Relaxed structures from a DFT study of C substituting for Si at the coincidence interface of tetragonal MoSi2(110) with O-terminated α-quartz SiO2(0001)

They can include metastable forms and reference structures, such as a clean host or a free molecule. Learned potentials proposed many of the starting structures, and made any amorphous part.

A periodic cell (CMo47O84Si128), relaxed in r2SCAN with the first 48 atoms held:
260
Lattice="13.5521 0 0 6.7438 11.755 0 -0.2335 0.089 22.9267" pbc="T T T"
Si 16.516 5.208 0.252
Si 14.206 8.975 0.281
Si 16.353 10.419 0.336
Si 7.395 2.476 0.444
Si 11.933 5.32 0.374
Si 7.378 5.059 0.493
Si 9.69 6.48 0.521
Si 7.354 10.395 0.459
Si 11.919 10.469 0.474
Mo 9.691 11.632 0.635
Si 2.939 2.711 0.666
Mo 9.672 3.852 0.741
Mo 14.16 3.919 0.703
Mo 7.372 7.801 0.739
Mo 16.52 7.82 0.676
Mo 18.681 11.581 0.721
Si 5.207 1.284 0.845
Mo 5.17 3.839 0.82
Si 14.221 6.475 0.783
Mo 11.906 7.844 0.814
Mo 14.148 11.671 0.774
Si 9.551 1.259 0.918
Si 5.196 6.381 0.853
Si 9.777 9.135 0.862
Si 18.684 9.075 0.961
Si 13.561 1.619 1.105
Si 11.735 5.017 20.385
Si 16.52 6.663 20.63
Si 7.005 3.799 20.745
Si 12.997 10.16 20.708
Si 10.858 0.272 20.845
Si 2.146 1.629 20.866
O 11.549 3.495 20.899
Si 7.978 8.313 20.953
O 2.802 5.294 21.49
O 13.618 8.91 21.526
O 2.365 0.235 21.636
O 16.378 7.924 21.607
O 7.434 2.557 21.688
O 6.739 5.064 21.739
O 11.591 6.006 21.662
O 17.234 10.795 21.851
O 12.468 11.173 21.883
O 11.331 1.356 22
O 8.478 7.139 22.009
O 7.2 9.367 21.969
O 1.94 2.75 22.056
Si 11.523 3.014 22.494
Si 4.024 0.568 2.949
Mo 1.798 1.888 2.891
Si 8.572 3.208 2.908
Si 13.048 3.309 2.926
Si 6.298 4.484 2.932
Si 10.803 4.505 2.855
Si 15.309 4.531 2.899
Mo 8.552 5.832 2.94
Si 10.817 7.135 2.94
Si 15.352 7.148 2.923
Si 8.511 8.415 2.937
Si 13.056 8.457 2.915
Si 8.548 11.042 2.894
Si 13.065 11.024 2.903
Si 17.545 11.035 2.884
Si 8.528 0.554 3.005
Mo 6.283 1.896 3.013
Mo 10.831 1.873 2.985
Si 4.044 3.233 2.971
Mo 4.035 5.832 3.014
Mo 13.071 5.844 2.962
Si 6.308 7.12 2.979
Si 17.533 8.422 3.021
Mo 6.293 9.73 3.018
Mo 10.781 9.749 3.021
Mo 15.322 9.729 3.006
Si 13.071 0.476 3.069
Si 0.662 1.264 5.229
Si 5.179 1.255 5.197
Si 9.707 1.259 5.198
Si 2.889 2.557 5.213
Si 7.429 2.558 5.221
Si 11.931 2.561 5.206
Mo 14.197 3.85 5.199
Mo 5.157 3.865 5.242
Mo 9.687 3.863 5.203
Si 7.436 5.171 5.194
Si 11.934 5.172 5.205
Si 16.449 5.171 5.239
Si 5.144 6.467 5.218
Si 9.657 6.458 5.179
Si 14.171 6.47 5.182
Mo 7.415 7.776 5.24
Mo 11.924 7.777 5.224
Si 5.159 9.087 5.242
Si 9.671 9.093 5.206
Si 14.191 9.095 5.195
Si 7.403 10.371 5.248
Si 11.919 10.39 5.226
Si 16.422 10.375 5.207
Mo 9.641 11.72 5.221
Mo 14.171 11.699 5.229
Mo 18.691 11.69 5.234
Mo 16.443 7.769 5.25
Si 4.031 0.616 7.444
Si 13.032 0.591 7.44
Si 10.799 7.121 7.448
Si 8.559 0.61 7.452
Mo 1.758 1.906 7.485
Mo 6.317 1.902 7.458
Mo 10.8 1.923 7.458
Si 4.055 3.223 7.53
Si 8.568 3.216 7.494
Si 13.038 3.204 7.497
Si 6.288 4.507 7.489
Si 10.801 4.488 7.525
Si 15.332 4.5 7.536
Mo 4.015 5.842 7.486
Mo 8.551 5.806 7.476
Mo 13.066 5.802 7.479
Si 6.287 7.13 7.507
Si 15.305 7.144 7.451
Si 8.536 8.419 7.493
Si 13.043 8.438 7.484
Mo 6.269 9.719 7.505
Mo 10.771 9.75 7.476
Mo 15.297 9.748 7.474
Si 8.51 11.039 7.496
Si 17.555 11.046 7.491
Si 13.033 11.056 7.497
Si 17.599 8.468 7.551
Si 13.904 1.252 9.624
Mo 2.779 0.093 9.664
Si 5.107 1.345 9.658
Si 9.746 1.264 9.709
Si 7.38 2.557 9.718
Mo 14.331 3.712 9.731
Mo 5.193 3.899 9.672
Si 7.432 5.106 9.706
Si 12.053 5.056 9.736
Si 9.707 6.43 9.69
Si 14.18 6.434 9.703
Si 5.133 6.505 9.735
Mo 7.459 7.733 9.737
Mo 11.945 7.758 9.67
Mo 16.427 7.845 9.7
Si 9.725 9.047 9.738
Si 11.822 10.414 9.75
Si 16.362 10.46 9.748
Mo 18.642 11.65 9.655
Mo 14.119 11.733 9.681
C 2.065 2.037 9.765
Mo 9.714 3.853 9.78
Si 2.951 5.3 9.781
Si 14.166 9.143 9.766
Si 7.361 10.34 9.781
Mo 18.655 9.143 10.234
Mo 11.865 2.513 10.796
Si 2.28 4 11.722
Si 6.794 0.527 11.921
O 10.079 3.664 11.932
Si 7.667 6.721 11.919
Si 16.665 8.715 11.938
Si 8.948 11.36 11.938
Si 12.334 7.562 11.987
O 3.692 3.236 12.192
O 18.274 8.765 12.528
O 5.471 1.233 12.583
O 12.497 1.997 12.587
O 8.799 5.863 12.716
O 13.63 6.924 12.737
O 0.881 0.067 12.76
O 9.629 10.168 12.784
O 6.372 6.66 12.944
O 15.401 4.902 13.033
O 15.809 9.627 12.96
O 7.751 0.239 13.203
Si 9.473 4.445 13.213
O 11.401 8.127 13.192
Si 4.559 2.384 13.288
Si 13.385 1.05 13.551
Si 5.577 7.89 13.638
Si 14.424 5.966 13.781
Si 10.479 9.291 13.831
O 8.279 3.632 14.016
Si 15.265 10.784 13.953
O 5.596 3.361 14.054
O 3.48 1.655 14.257
O 10.667 4.828 14.252
O 6.699 8.847 14.306
O 12.388 0.13 14.446
O 14.369 1.896 14.542
O 11.486 10.315 14.566
O 13.299 5.211 14.653
O 15.383 6.92 14.679
O 4.485 7.312 14.661
O 16.51 11.42 14.718
O 9.384 8.559 14.754
O 14.172 10.089 14.909
Si 6.945 3.55 14.954
Si 2.248 1.865 15.306
Si 11.83 5.102 15.339
Si 7.906 8.713 15.394
Si 17.893 11.755 15.473
Si 16.721 7.086 15.581
Si 12.726 10.262 15.612
O 6.748 4.924 15.788
O 7.027 2.301 15.995
O 2.443 3.295 16.005
O 11.505 6.49 16.124
O 10.919 1.397 16.241
O 7.644 7.385 16.237
O 7.902 10.038 16.291
O 2.326 0.656 16.383
O 11.915 3.865 16.373
O 3.395 5.738 16.43
O 12.684 11.649 16.417
O 16.563 8.39 16.525
O 12.516 8.963 16.518
O 18.172 10.534 16.504
Si 7.277 5.971 16.898
Si 6.573 1.21 17.108
Si 2.711 4.438 17.108
Si 11.332 2.615 17.21
Si 11.981 7.604 17.199
Si 8.512 11.167 17.261
Si 17.356 9.481 17.437
O 8.631 5.366 17.536
O 14.832 4.866 17.724
O 7.919 0.755 17.897
O 10.008 3.121 17.995
O 6.111 6.278 17.976
O 13.245 7.025 18.008
O 5.408 1.794 18.072
O 10.723 8.057 18.127
O 12.481 2.069 18.213
O 3.739 3.87 18.204
O 9.711 10.538 18.16
O 7.273 11.664 18.16
O 4.901 8.691 18.335
O 16.247 10.324 18.277
Si 9.354 4.452 18.649
Si 14.174 5.937 18.75
Si 5.56 7.375 19.041
Si 15.338 11.492 18.959
Si 13.25 0.94 19.075
Si 4.541 2.759 19.054
Si 10.351 9.338 19.058
O 10.561 5.317 19.305
O 15.384 6.71 19.472
O 8.217 4.052 19.715
O 13.212 5.128 19.754
O 11.718 9.805 19.776
O 14.136 10.836 19.798
O 9.576 0.609 19.93
O 3.438 1.942 19.922
O 4.435 6.663 19.93
O 6.859 7.812 19.916
O 18.9 11.813 19.904
O 0.763 1.678 20.034
O 5.606 3.505 20.001
O 9.243 8.905 20.164

A periodic cell (CMo47O84Si128), relaxed in r2SCAN with the first 48 atoms held:
260
Lattice="13.5521 0 0 6.7438 11.755 0 -0.2335 0.089 22.9267" pbc="T T T"
Si 16.516 5.208 0.252
Si 14.206 8.975 0.281
Si 16.353 10.419 0.336
Si 7.395 2.476 0.444
Si 11.933 5.32 0.374
Si 7.378 5.059 0.493
Si 9.69 6.48 0.521
Si 7.354 10.395 0.459
Si 11.919 10.469 0.474
Mo 9.691 11.632 0.635
Si 2.939 2.711 0.666
Mo 9.672 3.852 0.741
Mo 14.16 3.919 0.703
Mo 7.372 7.801 0.739
Mo 16.52 7.82 0.676
Mo 18.681 11.581 0.721
Si 5.207 1.284 0.845
Mo 5.17 3.839 0.82
Si 14.221 6.475 0.783
Mo 11.906 7.844 0.814
Mo 14.148 11.671 0.774
Si 9.551 1.259 0.918
Si 5.196 6.381 0.853
Si 9.777 9.135 0.862
Si 18.684 9.075 0.961
Si 13.561 1.619 1.105
Si 11.735 5.017 20.385
Si 16.52 6.663 20.63
Si 7.005 3.799 20.745
Si 12.997 10.16 20.708
Si 10.858 0.272 20.845
Si 2.146 1.629 20.866
O 11.549 3.495 20.899
Si 7.978 8.313 20.953
O 2.802 5.294 21.49
O 13.618 8.91 21.526
O 2.365 0.235 21.636
O 16.378 7.924 21.607
O 7.434 2.557 21.688
O 6.739 5.064 21.739
O 11.591 6.006 21.662
O 17.234 10.795 21.851
O 12.468 11.173 21.883
O 11.331 1.356 22
O 8.478 7.139 22.009
O 7.2 9.367 21.969
O 1.94 2.75 22.056
Si 11.523 3.014 22.494
Si 4.029 0.562 2.943
Mo 1.799 1.883 2.888
Si 8.576 3.204 2.912
Si 13.047 3.306 2.927
Si 6.305 4.48 2.927
Si 10.805 4.501 2.857
Si 15.308 4.527 2.894
Mo 8.556 5.828 2.946
Si 10.821 7.132 2.942
Si 15.35 7.145 2.902
Si 8.516 8.41 2.935
Si 13.059 8.456 2.918
Si 8.552 11.036 2.89
Si 13.071 11.02 2.906
Si 17.543 11.036 2.877
Si 8.529 0.552 3.01
Mo 6.289 1.891 3.017
Mo 10.831 1.869 2.997
Si 4.049 3.228 2.964
Mo 4.036 5.832 3.011
Mo 13.072 5.84 2.962
Si 6.317 7.117 2.973
Si 17.535 8.42 3.008
Mo 6.298 9.73 3.015
Mo 10.787 9.745 3.023
Mo 15.327 9.726 3.013
Si 13.066 0.474 3.062
Si 5.188 1.244 5.193
Si 0.671 1.26 5.205
Si 9.702 1.265 5.212
Si 2.891 2.544 5.19
Si 7.431 2.551 5.233
Si 11.935 2.561 5.227
Mo 14.201 3.845 5.197
Mo 5.164 3.861 5.231
Mo 9.692 3.857 5.221
Si 2.897 5.16 5.221
Si 7.449 5.163 5.197
Si 11.942 5.17 5.209
Si 5.162 6.446 5.194
Si 9.664 6.454 5.183
Si 14.173 6.466 5.173
Mo 7.419 7.773 5.244
Mo 11.938 7.77 5.221
Mo 16.453 7.767 5.235
Si 5.179 9.094 5.2
Si 9.68 9.082 5.207
Si 14.207 9.092 5.221
Si 11.929 10.384 5.229
Si 16.423 10.377 5.199
Mo 9.643 11.71 5.211
Mo 14.182 11.694 5.248
Mo 18.695 11.686 5.245
Si 7.406 10.371 5.253
Si 17.632 8.288 7.328
Si 4.036 0.576 7.429
Si 15.311 7.126 7.437
Si 17.491 11.193 7.423
Si 8.54 0.607 7.542
Si 13.056 0.616 7.458
Mo 1.761 1.894 7.463
Mo 6.294 1.902 7.464
Mo 10.811 1.93 7.488
Si 4.048 3.203 7.467
Si 8.576 3.208 7.516
Si 13.06 3.205 7.542
Si 6.298 4.497 7.492
Si 10.816 4.5 7.537
Si 15.319 4.494 7.531
Mo 4.031 5.817 7.47
Mo 8.557 5.799 7.492
Mo 13.088 5.809 7.48
Si 6.322 7.097 7.51
Si 10.812 7.116 7.453
Si 8.537 8.415 7.501
Si 13.066 8.448 7.486
Mo 6.231 9.694 7.514
Mo 10.785 9.729 7.458
Mo 15.328 9.756 7.487
Si 8.519 11.016 7.48
Si 13.06 11.038 7.524
C 17.672 9.693 8.665
Si 5.129 1.262 9.648
Mo 5.132 3.869 9.618
Mo 16.479 7.868 9.63
Mo 18.729 11.63 9.606
Mo 9.584 11.662 9.644
Si 14.125 1.251 9.68
Si 2.925 2.445 9.653
Si 7.381 2.589 9.741
Si 7.458 5.103 9.741
Si 9.733 6.428 9.705
Si 14.218 6.511 9.7
Mo 7.448 7.727 9.742
Mo 11.984 7.761 9.652
Si 9.754 9.033 9.731
Mo 14.069 11.787 9.742
Si 9.789 1.198 9.812
Mo 9.734 3.841 9.775
Mo 14.305 3.823 9.79
Si 12.047 5.081 9.757
Si 2.955 5.285 9.758
Si 5.131 6.491 9.757
Si 14.245 9.203 9.793
Si 7.425 10.328 9.786
Si 11.858 10.372 9.769
Mo 5.222 9.21 10.39
Mo 11.938 2.474 10.777
Si 15.652 3.982 11.848
O 10.037 3.672 11.933
Si 7.615 6.711 11.919
Si 16.623 8.749 11.857
Si 8.947 11.382 11.915
Si 6.734 0.566 11.968
Si 12.32 7.605 11.976
O 3.542 3.278 12.329
O 18.248 8.805 12.515
O 5.403 1.319 12.56
O 12.491 1.978 12.582
O 0.873 0.072 12.745
O 8.736 5.861 12.736
O 13.615 7.015 12.768
O 9.619 10.226 12.821
O 6.308 6.671 12.936
O 15.777 9.669 12.887
O 15.321 4.962 13.111
Si 9.418 4.437 13.211
O 11.34 8.135 13.157
O 7.648 0.24 13.273
Si 4.492 2.416 13.346
Si 13.38 1.036 13.549
Si 5.534 7.909 13.637
Si 14.351 6.043 13.835
Si 10.463 9.313 13.832
Si 15.238 10.779 13.938
O 8.219 3.613 14
O 5.533 3.386 14.105
O 3.472 1.613 14.314
O 10.589 4.82 14.278
O 6.672 8.844 14.31
O 12.38 0.122 14.445
O 14.357 1.891 14.542
O 4.419 7.352 14.644
O 11.512 10.303 14.559
O 13.211 5.272 14.66
O 16.5 11.418 14.68
O 15.314 6.966 14.753
O 9.369 8.583 14.758
O 14.194 10.04 14.92
Si 6.91 3.546 14.968
Si 2.221 1.851 15.333
Si 11.755 5.105 15.354
Si 7.888 8.714 15.392
Si 17.873 11.748 15.458
Si 16.687 7.1 15.603
Si 12.742 10.232 15.613
O 6.741 4.92 15.804
O 7.001 2.291 15.998
O 2.42 3.291 16.01
O 10.895 1.385 16.237
O 11.426 6.476 16.163
O 7.643 7.378 16.226
O 7.87 10.03 16.302
O 2.284 0.654 16.417
O 11.893 3.852 16.364
O 3.389 5.73 16.41
O 12.709 11.616 16.426
O 12.499 8.933 16.511
O 18.149 10.525 16.487
O 16.553 8.379 16.579
Si 7.276 5.972 16.903
Si 6.568 1.193 17.112
Si 2.711 4.434 17.104
Si 11.318 2.601 17.206
Si 11.957 7.588 17.212
Si 8.489 11.149 17.277
O 8.628 5.367 17.543
Si 17.355 9.488 17.454
O 14.839 4.863 17.734
O 7.92 0.764 17.905
O 10.002 3.114 18
O 6.107 6.29 17.974
O 13.234 7.003 17.999
O 5.397 1.768 18.075
O 12.476 2.053 18.199
O 3.751 3.864 18.189
O 10.717 8.052 18.154
O 9.703 10.527 18.158
O 7.258 11.633 18.19
O 4.914 8.713 18.349
O 16.256 10.339 18.296
Si 9.354 4.45 18.651
Si 14.174 5.933 18.754
Si 4.543 2.752 19.049
Si 5.561 7.384 19.044
Si 15.338 11.503 18.968
Si 13.246 0.936 19.079
Si 10.348 9.341 19.069
O 10.565 5.315 19.301
O 15.379 6.713 19.475
O 8.222 4.054 19.722
O 13.214 5.125 19.76
O 11.718 9.814 19.776
O 14.136 10.84 19.802
O 9.573 0.621 19.941
O 3.436 1.947 19.923
O 4.433 6.668 19.925
O 6.864 7.809 19.916
O 18.896 11.811 19.908
O 0.762 1.68 20.03
O 5.613 3.5 19.989
O 9.244 8.916 20.179

A periodic cell (CMo47O84Si128), relaxed in r2SCAN with the first 48 atoms held:
260
Lattice="13.5521 0 0 6.7438 11.755 0 -0.2335 0.089 22.9267" pbc="T T T"
Si 16.516 5.208 0.252
Si 14.206 8.975 0.281
Si 16.353 10.419 0.336
Si 7.395 2.476 0.444
Si 11.933 5.32 0.374
Si 7.378 5.059 0.493
Si 9.69 6.48 0.521
Si 7.354 10.395 0.459
Si 11.919 10.469 0.474
Mo 9.691 11.632 0.635
Si 2.939 2.711 0.666
Mo 9.672 3.852 0.741
Mo 14.16 3.919 0.703
Mo 7.372 7.801 0.739
Mo 16.52 7.82 0.676
Mo 18.681 11.581 0.721
Si 5.207 1.284 0.845
Mo 5.17 3.839 0.82
Si 14.221 6.475 0.783
Mo 11.906 7.844 0.814
Mo 14.148 11.671 0.774
Si 9.551 1.259 0.918
Si 5.196 6.381 0.853
Si 9.777 9.135 0.862
Si 18.684 9.075 0.961
Si 13.561 1.619 1.105
Si 11.735 5.017 20.385
Si 16.52 6.663 20.63
Si 7.005 3.799 20.745
Si 12.997 10.16 20.708
Si 10.858 0.272 20.845
Si 2.146 1.629 20.866
O 11.549 3.495 20.899
Si 7.978 8.313 20.953
O 2.802 5.294 21.49
O 13.618 8.91 21.526
O 2.365 0.235 21.636
O 16.378 7.924 21.607
O 7.434 2.557 21.688
O 6.739 5.064 21.739
O 11.591 6.006 21.662
O 17.234 10.795 21.851
O 12.468 11.173 21.883
O 11.331 1.356 22
O 8.478 7.139 22.009
O 7.2 9.367 21.969
O 1.94 2.75 22.056
Si 11.523 3.014 22.494
Si 4.034 0.562 2.94
Mo 1.805 1.883 2.877
Si 8.577 3.203 2.909
Si 13.05 3.306 2.923
Si 6.305 4.481 2.929
Si 10.807 4.502 2.857
Si 15.317 4.527 2.89
Mo 8.556 5.827 2.937
Si 10.822 7.127 2.941
Si 15.357 7.145 2.92
Si 8.517 8.41 2.937
Si 13.064 8.451 2.916
Si 8.554 11.034 2.894
Si 13.073 11.017 2.903
Si 17.554 11.031 2.892
Si 8.537 0.55 3.004
Mo 6.294 1.889 3.005
Mo 10.838 1.869 2.978
Si 4.051 3.226 2.965
Mo 4.039 5.83 3.009
Mo 13.075 5.84 2.956
Si 6.313 7.117 2.978
Si 17.539 8.418 3.022
Mo 6.299 9.725 3.013
Mo 10.791 9.741 3.016
Mo 15.332 9.726 3.005
Si 13.076 0.468 3.064
Si 0.682 1.247 5.196
Si 5.193 1.242 5.185
Si 9.719 1.254 5.203
Si 2.908 2.541 5.205
Si 7.437 2.551 5.219
Si 11.943 2.553 5.198
Mo 14.206 3.847 5.174
Mo 5.173 3.858 5.217
Mo 9.692 3.86 5.197
Si 2.905 5.162 5.229
Si 7.442 5.162 5.194
Si 11.941 5.159 5.211
Si 9.662 6.447 5.182
Si 5.152 6.455 5.209
Si 14.185 6.457 5.183
Mo 7.42 7.772 5.24
Mo 11.941 7.759 5.213
Si 5.171 9.085 5.238
Si 9.684 9.078 5.206
Si 14.208 9.09 5.197
Si 7.423 10.375 5.247
Si 11.937 10.376 5.222
Si 16.439 10.378 5.211
Mo 9.662 11.692 5.194
Mo 14.186 11.692 5.223
Mo 18.715 11.684 5.242
Mo 16.454 7.768 5.25
Si 4.043 0.56 7.427
Mo 1.828 1.905 7.37
Mo 10.792 1.912 7.415
Si 10.814 7.091 7.436
Mo 10.814 9.696 7.445
Si 8.57 0.613 7.456
Si 13.102 0.654 7.501
Mo 6.316 1.894 7.457
Si 4.044 3.193 7.476
Si 8.576 3.212 7.499
Si 13.105 3.162 7.456
Si 6.282 4.491 7.487
Si 15.326 4.471 7.527
Mo 4.024 5.813 7.474
Mo 8.542 5.792 7.487
Mo 13.077 5.775 7.473
Si 6.281 7.105 7.503
Si 15.315 7.125 7.465
Si 8.564 8.408 7.486
Si 13.075 8.414 7.472
Si 17.58 8.433 7.504
Mo 6.279 9.708 7.516
Mo 15.325 9.758 7.485
Si 13.064 11.04 7.497
Si 8.53 11.058 7.521
Si 17.598 11.065 7.524
Si 10.814 4.464 7.557
Si 5.121 1.246 9.614
Mo 5.1 3.843 9.635
Mo 11.978 7.707 9.64
Mo 12.016 0.125 9.66
Si 9.773 1.303 9.723
Si 2.841 2.321 9.651
Si 7.347 2.579 9.72
Mo 14.232 3.708 9.743
Si 7.405 5.134 9.741
Si 2.909 5.234 9.724
Si 14.183 6.413 9.712
Si 9.726 6.455 9.663
Mo 7.429 7.748 9.723
Mo 16.436 7.84 9.685
Si 9.741 9.012 9.742
Si 14.198 9.134 9.746
Mo 9.702 11.558 9.652
Mo 14.141 11.749 9.686
Mo 9.66 3.909 9.815
Si 12.037 5.078 9.799
Si 5.109 6.461 9.754
Si 11.881 10.342 9.752
Si 7.43 10.388 9.815
Si 16.421 10.539 9.774
C 13.128 1.898 9.884
Mo 5.176 9.18 9.868
Mo 11.752 2.625 11.006
Si 15.658 3.967 11.784
Si 6.755 0.599 11.908
Si 7.604 6.772 11.933
Si 16.683 8.8 11.894
Si 8.819 11.492 11.887
O 9.893 3.757 11.978
Si 12.265 7.655 11.976
O 3.582 3.329 12.288
O 5.419 1.346 12.516
O 0.739 0.316 12.617
O 18.179 8.859 12.622
O 12.324 2.198 12.823
O 8.708 5.966 12.808
O 13.508 7.045 12.834
O 6.266 6.732 12.892
O 15.725 9.696 12.856
O 9.434 10.42 12.944
O 15.258 4.964 13.02
O 11.276 8.352 13.051
O 7.673 0.299 13.216
Si 4.49 2.429 13.311
Si 9.358 4.529 13.276
Si 13.301 1.159 13.599
Si 5.501 7.944 13.655
Si 14.329 6.039 13.81
Si 10.377 9.453 13.819
Si 15.21 10.814 13.907
O 5.514 3.382 14.114
O 8.188 3.689 14.069
O 3.434 1.638 14.254
O 10.584 4.872 14.286
O 6.661 8.858 14.325
O 12.357 0.14 14.447
O 14.329 1.911 14.617
O 11.433 10.398 14.592
O 13.229 5.247 14.675
O 15.341 6.942 14.699
O 4.458 7.315 14.703
O 9.353 8.606 14.73
O 16.471 11.422 14.678
O 14.126 10.097 14.859
Si 6.866 3.564 15.004
Si 2.229 1.852 15.333
Si 11.765 5.104 15.36
Si 7.881 8.717 15.391
Si 17.847 11.745 15.455
Si 16.683 7.09 15.6
Si 12.696 10.267 15.6
O 6.668 4.925 15.849
O 6.982 2.295 16.01
O 2.458 3.277 16.032
O 11.448 6.471 16.175
O 7.657 7.367 16.212
O 10.869 1.369 16.259
O 7.873 10.019 16.324
O 2.32 0.636 16.395
O 11.875 3.836 16.353
O 3.363 5.736 16.435
O 12.487 8.938 16.464
O 18.129 10.51 16.468
O 12.699 11.619 16.464
O 16.516 8.379 16.564
Si 7.261 5.982 16.912
Si 6.554 1.205 17.13
Si 2.698 4.435 17.122
Si 11.304 2.595 17.209
Si 11.967 7.604 17.203
Si 8.497 11.154 17.274
Si 17.327 9.484 17.439
O 8.614 5.363 17.54
O 14.812 4.859 17.728
O 7.908 0.789 17.927
O 9.992 3.116 18.004
O 6.104 6.316 17.986
O 13.247 7.038 18.001
O 5.379 1.788 18.08
O 10.724 8.066 18.143
O 12.465 2.062 18.206
O 3.728 3.889 18.228
O 9.701 10.539 18.174
O 7.262 11.662 18.17
O 4.88 8.716 18.349
O 16.235 10.35 18.277
Si 9.348 4.454 18.65
Si 14.17 5.945 18.747
Si 5.549 7.404 19.05
Si 15.332 11.511 18.968
Si 13.244 0.945 19.077
Si 4.532 2.767 19.061
Si 10.349 9.345 19.069
O 10.56 5.316 19.304
O 15.386 6.708 19.469
O 8.219 4.058 19.724
O 13.209 5.14 19.755
O 11.719 9.814 19.778
O 14.136 10.842 19.805
O 9.573 0.62 19.941
O 3.437 1.945 19.931
O 4.437 6.674 19.94
O 6.854 7.834 19.917
O 18.898 11.813 19.907
O 0.761 1.683 20.032
O 5.608 3.506 20
O 9.248 8.906 20.179
